At the r²SCAN+rVV10 level, the added Rh atom (originally bonded to 3 Rh) carrying 2 Cl on Rh(111) surface with an adatom (surface unit cell of 1.55 nm²) (remark: its electronic state is in doubt; r2SCAN+rVV10's magnetism here may be an artefact) shows a Bader atomic charge of Rh of 0.29 e, a total Bader charge on the ligands of -0.89 e, an outward displacement of the Rh atom of 0.15 Å, a shortest surface bond of the Rh atom of 2.47 Å and a number of remaining Rh–surface bonds of 3.

According to DFT (r2SCAN), Rh(Zr) in t-ZrO₂ has a rhodium Bader net charge at a total defect charge of -3 of 0.58 e and a rhodium Bader net charge at a total defect charge of -5 of -0.14 e.

According to DFT (r2SCAN), Rh(Si) in tetragonal ordered Ge₀.₂₅Si₀.₇₅ [P4̄m2, #115] (ordered alloy, Wyckoff position 1c coordinated by 4 Si atoms at 2.36 Å on average) (remark: may be far off, from a poor partition) has a rhodium Bader net charge at a total defect charge of +1 of -1.35 e, a rhodium Bader net charge at a total defect charge of 0 of -1.38 e and a rhodium Bader net charge at a total defect charge of -1 of -1.42 e.

According to DFT (r2SCAN), Rh(Si) in β-Si₃N₄ [P6₃/m, #176] has a rhodium Bader net charge at a total defect charge of +1 of 1.31 e, a rhodium Bader net charge at a total defect charge of 0 of 1.19 e, a rhodium Bader net charge at a total defect charge of -1 of 1.04 e, a rhodium Bader net charge at a total defect charge of -2 of 0.85 e, a rhodium Bader net charge at a total defect charge of -4 of -0.14 e and a rhodium Bader net charge at a total defect charge of -5 of -0.42 e.